Compound	Space group	System	Theory	Result
ordered Zr0.5Ti0.5NbN2	P3m1	-	r2SCAN	lattice constant a 3.014 Å; lattice constant c 10.89 Å; density 7.388 g/cm³; mean distance to the nearest neighbour 2.183 Å; shortest distance between two atoms 2.121 Å
HgZn2SSe2	P3m1	Al substituting for Hg, 1 in 4	MACE-MPA-0 (machine-learned potential)	substitution energy -1.47 eV